Computed values

Se₆SiW₆Zn (P-6, #174) was studied in PET-OMAD-S (machine-learned potential) (remark: without LO-TO splitting), where its top optical phonon equals 250 cm-1.
MoO₄W (Cmmm, #65) was studied in PBE, where its density of states within about 0.2 eV of the Fermi level equals 0.325 states/eV per atom.
Within PBE, AuB₂Co (Amm2, #38) is found to have a density of states within about 0.2 eV of the Fermi level of 0.471 states/eV per atom and a mean Fermi velocity of 2.881 10⁵ m/s.
Ge₂Sc₂Te₅ (P-3m1, #164) (biaxially strained by -1% in the (0001) plane) was studied in LDA, where its hole mass (harmonic mean over directions) equals 0.864 m_e, its energy relative to the unstrained cell equals 1.656 meV/atom and its mean in-plane stress, positive in tension equals -0.992 GPa.